Simulation summary

## Cu [Fm-3m], cleavage fracture on a (111) plane decorated with S_Cu substitutional defects, 18.09 S per nm² or 1 per primitive cell of the plane, neutral cell, cut between atomic planes 2.06 Å apart
RPBE on rescaled r2SCAN geometries results
remark: the same calculation in r2SCAN missed its lab check
change in relaxed work of separation per S atom (bulk-to-surface segregation energy, negative if embrittling): -0.67 eV
change in relaxed work of separation ΔW_sep/W_sep,0 relative to the pure crystal: -82.8 %